Simulation summary

bixbyite In2O3 (Ia-3, #206), pair made of a titanium substitutional on indium and a zinc substitutional on indium (Ti_In–Zn_In), charge 0, on the In site with 6 O at 2.18 Å and the In site with 6 O at 2.13 to 2.23 Å by r²SCAN => Bader charge of O (one atom 1.4 Å from the defect's centre) -1.25 e, Bader charge of O (one atom 1.5 Å from the defect's centre) -1.22 e, Bader charge of O (mean over 3 atoms 2.6 Å from the defect's centre) -1.28 e, Bader charge of In (one atom 2.8 Å from the defect's centre) 1.93 e, Bader charge of O (one atom 2.9 Å from the defect's centre) -1.29 e, Bader charge of In (one atom 2.9 Å from the defect's centre) 1.94 e
α-cristobalite SiO2(101) with 4.9 single silanols per nm², O atom (in C2H6O2Sb; bonded to C and Sb; accepting an H bond from O) of the adsorbed product of the step O-Sb(OEt)2* + H2O → O-Sb(OH)(OEt)* + EtOH (earlier: Sb(OEt)3 binds at O-H and loses OEt as EtOH), coverage 0.61 per nm² by r2SCAN on r2SCAN+rVV10 geometries (remark: the product may have lower forms; less sure, as electrons probably drifted into a level that the hole pulls down) => Bader charge of O (with the core hole, counting its charge) -0.71 e, adsorbate's gain of Bader electrons with the core hole (which overstates the charge transfer) 0.15
hydroxylated hexagonal La2O3(0001), with 10.0 OH per nm², O atom (bonded to C; accepting 3 H bonds from O) of intact adsorbed hexafluoroacetylacetone (enol), coverage 0.83 per nm² by r2SCAN on r2SCAN+rVV10 geometries (remark: one of several forms of this termination; the surface is metastable, as it has a lower form; a bond of the surface opens; a little less sure, as it converged slowly) => Bader charge of O (with the core hole, counting its charge) -0.72 e, adsorbate's gain of Bader electrons with the core hole (which overstates the charge transfer) 0.17
HfO2(001) (monoclinic, clean surface), O atom (bonded to O and 2 Hf of the surface) of adsorbed atomic O, coverage 0.95 per nm² by r2SCAN on r2SCAN+rVV10 geometries (remark: the surface is metastable, as it has a lower form; less sure, as electrons probably drifted into a level that the hole pulls down) => Bader charge of O (with the core hole, counting its charge) -0.39 e, adsorbate's gain of Bader electrons with the core hole (which overstates the charge transfer) 0.71
monoclinic ZrO2, pair made of a silicon substitutional on zirconium and an yttrium substitutional on zirconium (Si_Zr–Y_Zr), charge -1 by r²SCAN => Bader charge of O (mean over 2 atoms 2.9 Å from the defect's centre, the higher in value of 2 sorts there) -1.31 e, Bader charge of O (one atom 3.2 Å from the defect's centre) -1.30 e, Bader charge of O (one atom 3.3 Å from the defect's centre) -1.37 e, Bader charge of O (one atom 3.5 Å from the defect's centre) -1.52 e, Bader charge of O (one atom 3.8 Å from the defect's centre) -1.37 e, Bader charge of O (one atom 4.1 Å from the defect's centre) -1.30 e
clean Cu(110) surface, O atom (in C6H5CoO; bonded to C) of the adsorbed product of the step CoCp(CO)2 → Co(C5H5)(CO)* + CO*, coverage 0.93 per nm² by r2SCAN on r2SCAN+rVV10 geometries (remark: the product may have lower forms) => Bader charge of O (ground state) -1.14 e, Bader charge of O (with the core hole, counting its charge) -0.75 e, adsorbate's gain of Bader electrons with the core hole (which overstates the charge transfer) 0.82
HfZrO4 (Pc), Sr on Hf's site next to Ta on Hf's site, polar orthorhombic phase, Hf and Zr in alternate (001) planes, charge -1 by r²SCAN => Bader charge of O (one atom 3.7 Å from the defect's centre) -1.31 e, Bader charge of O (one atom 3.8 Å from the defect's centre) -1.34 e, Bader charge of O (one atom 3.9 Å from the defect's centre) -1.34 e, Bader charge of O (one atom 4.0 Å from the defect's centre) -1.32 e, Bader charge of O (mean over 2 atoms 4.2 Å from the defect's centre) -1.33 e
uncovered (100) face of Si0.5Ge0.5, reconstructed into asymmetric dimers with primitive (2×2) periodicity, O atom (bonded to H and O, and to Si of the surface) of intact adsorbed H2O2, coverage 0.82 per nm² by r2SCAN on r2SCAN+rVV10 geometries (remark: one random arrangement of the alloy; at best metastable, as a reacted form is lower) => Bader charge of O (ground state) -0.83 e